Simulation summary

1. Al3 Ni1 Ru2 [Cmmm], (100) facet, 6.2 Å film: DFT (PBEsol) DOS within ~0.2 eV of EF 0.762 states/eV per atom
2. As2 Ba1 Cu1 Ni1 [I-4m2], (100) facet, 8.4 Å film: DFT (LDA) DOS within ~0.2 eV of EF 0.743 states/eV per atom